Computed values

| Formula | Space group | Theory | Result |
|---|---|---|---|
| W4Al4Bi3Sb | Imm2 | PBE | enthalpy of formation 0.4 eV atom⁻¹ |
| CrTaC2 | P-6 | PBE | volume per atom 11 A^3/atom |